Calculated properties

r2SCAN+rVV10 predicts that a surface O atom (bonded to H and Hf, and to Si of the adsorbate; donating an H bond to O; 0.2 Å above the adsorbate-free surface's top heavy atom) beside intact adsorbed SiI4 on hydroxyl-covered monoclinic HfO₂(1̄11) with OH densities of 2.3 nm⁻² (terminal) and 2.3 nm⁻² (bridging) (0.76 nm⁻² coverage) (remark: partly dissociated, with a bond stretched by over 18%; at best metastable, as a reacted form is lower) has a bond length O-H of 0.99 Å, a bond length O-Hf of 2.33 Å, a bond length O-Si (to the adsorbate) of 1.69 Å and a hydrogen-bond length from H to its acceptor (donated to O) of 1.83 Å.